Calculated properties

Crystal & Space group & System & Theory & Remark & Zn 2p XPS binding energy shift from the pristine host (initial-state approximation, one atom 4.2 Å away from the defect center) [eV] & Ga 2p XPS binding energy shift from the pristine host (initial-state approximation, one atom 4.2 Å away from the defect center) [eV] \\
\hline
InGaZnO4 & P2/m & Mg on Zn's site next to interstitial H, Ga and Zn ordered in rows, charge +1 & r²SCAN & such values missed their lab check, which had only other elements & 0.23 & 0.21 \\